{"compound": "monoclinic-phase ZrO2(-111) without adsorbates", "system": "one impact of a neutral 25 eV Ar atom, incidence: normal, impact parameters: 0.79 Å (O, 1.2 Å deep) and 1.61 Å (Zr, 1.2 Å deep), slab temperature: 0 K, depth origin: topmost host atom, positive downward", "method": "r2SCAN molecular dynamics", "remark": "one trajectory, not a mean", "instantaneous depth of the bombarding particle 1.2 fs into the trajectory [angstrom]": -2.92, "instantaneous depth of the bombarding particle 7.1 fs into the trajectory [angstrom]": -2.27, "instantaneous depth of the bombarding particle 13 fs into the trajectory [angstrom]": -1.62, "instantaneous depth of the bombarding particle 18.9 fs into the trajectory [angstrom]": -0.98, "instantaneous depth of the bombarding particle 25 fs into the trajectory [angstrom]": -0.36, "instantaneous depth of the bombarding particle 31.7 fs into the trajectory [angstrom]": 0.16}
{"compound": "restructured amorphous Si3N4 with fluorine and NH", "system": "one impact of a neutral 35 eV Ar atom, θ_i = 0°, b = 1.77 Å from H at +0.7 Å and 1.30 Å from N at 0 Å relative to the top, T_slab = 0 K, depth positive below the host's top atom and negative above", "method": "r2SCAN molecular dynamics", "remark": "one trajectory, not a mean; a learned potential made the glass", "instantaneous depth of the bombarding particle 1 fs into the trajectory [angstrom]": -3.12, "instantaneous depth of the bombarding particle 6 fs into the trajectory [angstrom]": -2.47, "instantaneous depth of the bombarding particle 11 fs into the trajectory [angstrom]": -1.82, "instantaneous depth of the bombarding particle 16.3 fs into the trajectory [angstrom]": -1.17, "instantaneous depth of the bombarding particle 22.1 fs into the trajectory [angstrom]": -0.54, "instantaneous depth of the bombarding particle 29.1 fs into the trajectory [angstrom]": 0.03}
{"compound": "Cl/Si(100) at a coverage of 10.2 atoms/nm² (starting from the clean p(2×2) buckled-dimer surface)", "system": "one impact of a neutral 25 eV H atom, vertical incidence, aimed 0.1 Å from the highest Si, line passing 1.85 Å from an Cl at z = +1.0 Å and 0.10 Å from an Si at z = 0 (z up from the top), slab 0 K, depth below the host's top atom, negative above", "method": "r2SCAN molecular dynamics", "remark": "the pseudopotentials make the closest collision's repulsion too low; one trajectory, not a mean", "instantaneous depth of the bombarding particle 0.1 fs into the trajectory [angstrom]": -3.39, "instantaneous depth of the bombarding particle 1 fs into the trajectory [angstrom]": -2.76, "instantaneous depth of the bombarding particle 2 fs into the trajectory [angstrom]": -2.13, "instantaneous depth of the bombarding particle 2.9 fs into the trajectory [angstrom]": -1.50, "instantaneous depth of the bombarding particle 3.9 fs into the trajectory [angstrom]": -0.88, "instantaneous depth of the bombarding particle 4.6 fs into the trajectory [angstrom]": -0.67}
{"compound": "α-quartz SiO2(0001) with 9.7 geminal silanols per nm² after 6.3 OH per nm² were exchanged for Cl", "system": "one impact of a neutral 50 eV Ar atom, normally incident, aim offset 0.1 Å from the highest Si atom, line passing Cl (2.7 Å above the top) at 1.97 Å and H (1.7 Å above the top) at 1.32 Å, slab 0 K, depth origin at the host's highest atom, increasing downward, negative above", "method": "r2SCAN molecular dynamics", "remark": "one trajectory, not a mean", "instantaneous depth of the bombarding particle 0.8 fs into the trajectory [angstrom]": -5.85, "instantaneous depth of the bombarding particle 5 fs into the trajectory [angstrom]": -5.20, "instantaneous depth of the bombarding particle 9.2 fs into the trajectory [angstrom]": -4.55, "instantaneous depth of the bombarding particle 13.4 fs into the trajectory [angstrom]": -3.90, "instantaneous depth of the bombarding particle 17.7 fs into the trajectory [angstrom]": -3.25, "instantaneous depth of the bombarding particle 22.1 fs into the trajectory [angstrom]": -2.61}
{"compound": "freestanding monolayer h-BN", "system": "one impact of a neutral 25 eV Ar atom, 0° incidence (along the surface normal), flight line 0.08 Å from N and 1.38 Å from B in the top plane, slab temperature 0 K, depth = distance below the highest host atom, negative if above", "method": "r2SCAN molecular dynamics", "remark": "one trajectory, not a mean", "instantaneous depth of the bombarding particle 103 fs into the trajectory [angstrom]": -1.60}
{"compound": "bare TiN(100)", "system": "one impact of a neutral 25 eV Kr atom, incident along the normal, on a line that passes 1.08 Å from N at the top and 1.12 Å from Ti 0.2 Å below the top, slab at 0 K, depths below the host's highest atom, negative above it", "method": "r2SCAN molecular dynamics", "remark": "one trajectory, not a mean", "instantaneous depth of the bombarding particle 51.3 fs into the trajectory [angstrom]": -0.82, "instantaneous depth of the bombarding particle 92.9 fs into the trajectory [angstrom]": -0.54, "instantaneous depth of the bombarding particle 157.5 fs into the trajectory [angstrom]": -1.69, "instantaneous depth of the bombarding particle 174.3 fs into the trajectory [angstrom]": -2.32, "instantaneous depth of the bombarding particle 190.5 fs into the trajectory [angstrom]": -3.00, "instantaneous depth of the bombarding particle 219 fs into the trajectory [angstrom]": -4.22}
{"compound": "clean W(100)", "system": "one impact of a neutral 8 eV He atom, projectile launched perpendicular to the surface, aimed to miss one top-layer tungsten atom by 1.29 Å and another by 1.64 Å, 0 K target, depths taken from the highest host atom, negative above it", "method": "r2SCAN molecular dynamics", "remark": "one trajectory, not a mean", "instantaneous depth of the bombarding particle 26.4 fs into the trajectory [angstrom]": -0.21, "instantaneous depth of the bombarding particle 31 fs into the trajectory [angstrom]": -0.39, "instantaneous depth of the bombarding particle 35.5 fs into the trajectory [angstrom]": -0.74, "instantaneous depth of the bombarding particle 39.9 fs into the trajectory [angstrom]": -1.36, "instantaneous depth of the bombarding particle 43.6 fs into the trajectory [angstrom]": -2.00, "instantaneous depth of the bombarding particle 50.6 fs into the trajectory [angstrom]": -3.28}
{"compound": "bare amorphous Al2O3", "system": "one impact of a neutral 35 eV Ar atom, incident along the surface normal, impact point 0.1 Å from the centre of the widest gap among the topmost atoms, path 0.60 Å from O at 1.6 Å below the top and 1.78 Å from Al at 1.7 Å below the top, substrate at 0 K, depths relative to the highest host atom, positive downward", "method": "r2SCAN molecular dynamics", "remark": "one trajectory, not a mean; a learned potential made the glass", "instantaneous depth of the bombarding particle 1 fs into the trajectory [angstrom]": -1.72, "instantaneous depth of the bombarding particle 6 fs into the trajectory [angstrom]": -1.07, "instantaneous depth of the bombarding particle 11 fs into the trajectory [angstrom]": -0.43, "instantaneous depth of the bombarding particle 16.1 fs into the trajectory [angstrom]": 0.19, "instantaneous depth of the bombarding particle 18.3 fs into the trajectory [angstrom]": 0.41, "instantaneous depth of the bombarding particle 23 fs into the trajectory [angstrom]": 0.80}